Calculated properties

amorphous TiO2 with 4.1 OH per nm², reaction O-[C3H9Si]* + MoO2Cl2 → O-MoOCl2(O[C3H9Si])* at a full inhibitor layer of (dimethylamino)trimethylsilane (bound by SiMe3(NMe2) + H* → SiC3H9* + C2H7N; 3.4 per nm²), 1.46 nm² cell, gas at 10 Pa by transition-state theory on optB88-vdW//r²SCAN+rVV10 (remark: not checked against measurements; one patch of a glass that a learned potential made; with estimated vibrations) -> Arrhenius activation energy for reaction from the adsorbed state (400 °C) 1.27 eV, log10(k/s⁻¹) from the adsorbed state at 400 °C 2.2, log10 kr (reverse reaction, kr in s⁻¹) at 400 °C 3.1, log10(forward TOF / s⁻¹) at 400 °C, without the back reaction -6.6